| compound | space group | system | theory | heat of solution of Sb [eV] | heat of solution of Sb at saturation [eV] | change of volume by one atom of Sb [Å³] |
|---|---|---|---|---|---|---|
| CoGe2 | Cmce | dilute Sb solute | r2SCAN | 0.37 | 0.49 | 7.7 |
| ZrTiN2 | R-3m | dilute Sb solute | r2SCAN | 4.58 | 4.58 | 4.5 |